## N vacancy with added H near the interface of Si3N4 on the polar faces of Al0.25Ga0.75N, 1.4 Å inside Al0.25Ga0.75N from interface 1, where its (0001) metal face meets Si3N4
r2SCAN results
remark: one site in one model; one charge is only metastable; the same calculation in HSE06 missed its lab check
energy of the 0/-1 transition level relative to the valence-band edge of Al0.25Ga0.75N: 3.48 eV
energy of the -1/-2 transition level relative to the valence-band edge of Al0.25Ga0.75N: 3.79 eV

## near-interface V_O, SiO2 on the polar faces of Al0.25Ga0.75N, Al0.25Ga0.75N(0001) metal face/a-SiO2 interface 1, 2.6 Å into the SiO2, at a site bonded to 2 Si
r2SCAN results
remark: one site in one model; a metastable level in HSE06; the same calculation in HSE06 missed its lab check
energy of the +2/+1 transition level relative to the valence-band edge of Al0.25Ga0.75N: 1.21 eV
energy of the +1/0 transition level relative to the valence-band edge of Al0.25Ga0.75N: 0.41 eV